DFT results

Within RPBE-D3//r2SCAN+rVV10, HI adsorbed on the amorphous Al2O3 surface carrying 7.2 OH per square nanometre (intact molecule, surface coverage 0.90 nm^-2) (remark: not checked against measurements; one small patch, and a learned potential made the glass; the surface is metastable, as it has a lower form; at best metastable, as a reacted form is lower in r2SCAN+rVV10) is found to have an adsorption energy (negative if bound) of -0.46 eV.
Within ωB97M-V//r2SCAN+rVV10, C2H6 on H-terminated 4H-SiC(0001), all top-layer Si dangling bonds capped by H (intact molecule, surface coverage 1.02 nm^-2) (remark: not checked against measurements) is found to have an adsorption energy (negative if bound) of -0.19 eV.
tricarbonyl(2,3-dimethylbutadiene)ruthenium adsorbed on TiN(111), with a full layer of O in the places of the next N, and H on one O in three (intact molecule, surface coverage 1.08 nm^-2) was studied in rev-vdW-DF2 (remark: not checked against measurements; an idealized termination), where its adsorption energy (negative if bound) equals -0.73 eV.
CH4 adsorbed on bare wurtzite-phase ZnO(10-10) (intact molecule, surface coverage 0.75 nm^-2) was studied in r2SCAN+rVV10, where its adsorption energy (negative if bound) equals -0.32 eV.
Within optB88-vdW//rev-vdW-DF2, atomic I adsorbed on Si/Ti-terminated C54-TiSi2(131) (axes a < b < c) (remark: the same calculation in rev-vdW-DF2 missed its lab check) is found to have an adsorption energy (negative if bound) of -3.24 eV and a formation energy (against HI(g) and H2(g)) of -2.16 eV.
Within vdW-DF2, benzene adsorbed on W(110), with half a layer of O in threefold hollows (2×1) (coverage 0.88 per nm², intact) (remark: not checked against measurements) is found to have an adsorption energy (negative if bound) of -0.53 eV.
Within r2SCAN+rVV10, NH3/TaC(100), clean surface (intact molecule, surface coverage 0.78 nm^-2) (remark: this method missed its lab check) is found to have an adsorption energy (negative if bound) of -1.24 eV.
Within r2SCAN+rVV10//rev-vdW-DF2, Br-precovered Mo(110) (5.3 Br per nm²) with adsorbed CH3CH2OH (slab cell with a surface area of 1.12 nm²) (remark: the same calculation in rev-vdW-DF2 missed its lab check on clean surfaces; the layer rearranges into a higher form than its reference, and a lower one may exist) is found to have an adsorption energy (negative if bound) of -0.90 eV and a change in adsorption energy from the clean surface (positive if weaker) of 0.18 eV.
SiH2 adsorbed on hydroxylated monoclinic ZrO2(-111), with 4.5 bridging OH per nm² (coverage 0.75 per nm², intact) was studied in HSE06-D3//r2SCAN+rVV10 (remark: not checked against measurements; a bond of the surface opens), where its adsorption energy (negative if bound) equals -2.89 eV.
SiH2Cl2 adsorbed on Ru(0001), with a quarter layer of O in hcp hollows (2×2) (coverage 0.99 per nm², intact) was studied in rev-vdW-DF2 (remark: not checked against measurements; at best metastable, as a reacted form is lower in r2SCAN+rVV10), where its adsorption energy (negative if bound) equals -0.69 eV.
Within RPBE//rev-vdW-DF2, Al(CH3CH(CH3)O)(CH3)2 adsorbed on Al-terminated γ-TiAl(110) (remark: the same calculation in rev-vdW-DF2 missed its lab check) is found to have an adsorption energy (negative if bound) of -0.74 eV and a formation energy (against Al(s), CH4(g), H2O(g) and H2(g)) of 2.55 eV.
Within HSE06-D3//r2SCAN+rVV10, atomic O adsorbed on bare bixbyite In2O3(111) (coverage of 0.56 × 10¹⁴ cm⁻²) (remark: not checked against measurements; a bond of the surface opens) is found to have an adsorption energy (negative if bound) of -2.09 eV and an adsorption energy (against half a free O2 molecule) of 0.63 eV.
Within r2SCAN+rVV10//rev-vdW-DF2, Co/Si-terminated CoSi2(110) with adsorbed SiH2Cl2 (remark: the same calculation in rev-vdW-DF2 missed its lab check; some starts fell apart, so it may be short-lived) is found to have an adsorption energy (negative if bound) of -0.48 eV and a formation energy (against HCl(g), SiH4(g) and H2(g)) of -2.14 eV.
Within ωB97M-V//r2SCAN+rVV10, trisilylamine adsorbed on fluorinated monoclinic HfO2(-111), with 18.3 F per nm² (intact molecule, surface coverage 0.76 nm^-2) (remark: not checked against measurements; the surface is metastable, as it has a lower form; a bond of the surface opens) is found to have an adsorption energy (negative if bound) of -0.70 eV.
SiMe3Cl adsorbed on fluorinated rutile TiO2(110), with 5.2 terminal F and 5.2 bridging F per nm² (intact molecule, surface coverage 0.87 nm^-2) was studied in RPBE-D3//r2SCAN+rVV10 (remark: not checked against measurements; depends on the slab's thickness; the surface is metastable, as it has a lower form), where its adsorption energy (negative if bound) equals -0.37 eV.
CH3C(CH2)OH* on Ir(211) was studied in RPBE//rev-vdW-DF2 (remark: the same calculation in rev-vdW-DF2 missed its lab check), where its adsorption energy (negative if bound) equals -1.01 eV and its formation energy (against CH4(g), H2O(g) and H2(g)) equals 2.71 eV.
Within vdW-DF2, adsorbed O atom on the bare (111) surface of copper (coverage of 1.14 × 10¹⁴ cm⁻²) (remark: the same calculation in r2SCAN+rVV10 missed its lab check) is found to have an adsorption energy (negative if bound) of -4.49 eV and an adsorption energy (against half a free O2 molecule) of -1.80 eV.
Within ωB97M-V//r2SCAN+rVV10, CH3F on the Si(100)-(2×1):H surface, one H on every dimer atom (intact molecule, surface coverage 0.85 nm^-2) (remark: not checked against measurements) is found to have an adsorption energy (negative if bound) of -0.28 eV.
Within r2SCAN+rVV10, BuOH adsorbed on amorphous SiO2 with 4.1 Si-CH3 per nm² (coverage 0.69 per nm², intact) (remark: not checked against measurements; one small patch, and a learned potential made the glass) is found to have an adsorption energy (negative if bound) of -0.60 eV.
Within optB88-vdW//rev-vdW-DF2, CH4 adsorbed on Al-terminated Al3Ti(110) (remark: the same calculation in rev-vdW-DF2 missed its lab check) is found to have an adsorption energy (negative if bound) of -0.16 eV.
AlMe2(OiPr) adsorbed on bare Co(0001) (intact molecule, surface coverage 0.68 nm^-2) was studied in vdW-DF2 (remark: the same calculation in r2SCAN+rVV10 missed its lab check; counts from the monomer, though the vapour can be largely dimers; at best metastable, as a reacted form is lower in r2SCAN+rVV10), where its adsorption energy (negative if bound) equals -0.92 eV.
SiMe3Cl adsorbed on bare rutile SnO2(110) (intact molecule, surface coverage 0.78 nm^-2) was studied in r2SCAN+rVV10 (remark: not checked against measurements; depends on the slab's thickness; at best metastable, as a reacted form is lower in r2SCAN+rVV10), where its adsorption energy (negative if bound) equals -1.30 eV.
AlMe3 adsorbed on Si0.5Ge0.5(100), with OH on each dimer's Si and H on its Ge, on alternate sides of the row (intact molecule, surface coverage 0.82 nm^-2) was studied in RPBE-D3//r2SCAN+rVV10 (remark: not checked against measurements; one random arrangement of the alloy; counts from the monomer, though the vapour can be largely dimers; at best metastable, as a reacted form is lower in r2SCAN+rVV10), where its adsorption energy (negative if bound) equals -1.17 eV.
Within rev-vdW-DF2//r2SCAN+rVV10, 2,2,6,6-tetramethyl-3,5-heptanedione (enol) adsorbed on amorphous Si3N4 with 4.3 NH2 and 4.3 NH per nm² (intact molecule, surface coverage 0.43 nm^-2) (remark: not checked against measurements; one small patch, and a learned potential made the glass; the surface is metastable, as it has a lower form; at best metastable, as a reacted form is lower in r2SCAN+rVV10) is found to have an adsorption energy (negative if bound) of -0.74 eV.
WCl5 adsorbed on bare amorphous InGaZnO4 (coverage 0.86 per nm², intact) was studied in RPBE-D3//r2SCAN+rVV10 (remark: not checked against measurements; partly dissociated, with a bond stretched by over 18%; one small patch, and a learned potential made the glass; a bond of the surface opens), where its adsorption energy (negative if bound) equals -3.37 eV.
AlHMe2 adsorbed on bare NiAl(110) (intact molecule, surface coverage 1.08 nm^-2) was studied in vdW-DF2 (remark: the same calculation in r2SCAN+rVV10 missed its lab check; partly dissociated, with a bond stretched by over 18%; counts from the monomer, though the vapour can be largely dimers), where its adsorption energy (negative if bound) equals -0.96 eV.
Within vdW-DF2, GaEt3 adsorbed on bare Ti(0001) (coverage 0.84 per nm², intact) (remark: the same calculation in r2SCAN+rVV10 missed its lab check; at best metastable, as a reacted form is lower in r2SCAN+rVV10) is found to have an adsorption energy (negative if bound) of -1.67 eV.
H2 adsorbed on Al-terminated RuAl(100) precovered with 14.9 F per nm² (slab cell with a surface area of 1.07 nm²) was studied in optB88-vdW//rev-vdW-DF2 (remark: the same calculation in rev-vdW-DF2 missed its lab check on clean surfaces; the surface itself rearranges), where its adsorption energy (negative if bound) equals -0.08 eV and its change in adsorption energy from the clean surface (positive if weaker) equals -0.02 eV.
Within r2SCAN+rVV10, pyrrole adsorbed on bare NiSi(010), in the setting Pnma, whose b is the shortest axis (coverage 0.89 per nm², intact) (remark: not checked against measurements; the thin slab distorts; the surface is metastable, as it has a lower form) is found to have an adsorption energy (negative if bound) of -1.84 eV.
Within r2SCAN+rVV10, SiF4 on clean Ta-terminated θ-TaN(0001) (intact molecule, surface coverage 1.12 nm^-2) (remark: this method missed its lab check; the surface is metastable, as it has a lower form; at best metastable, as a reacted form is lower in r2SCAN+rVV10) is found to have an adsorption energy (negative if bound) of -1.23 eV.
SiH4 on GaAs(110) with every top Ga capped by one OH and every top As capped by one H (intact molecule, surface coverage 0.74 nm^-2) was studied in r2SCAN+rVV10 (remark: not checked against measurements; the surface is metastable, as it has a lower form), where its adsorption energy (negative if bound) equals -0.24 eV.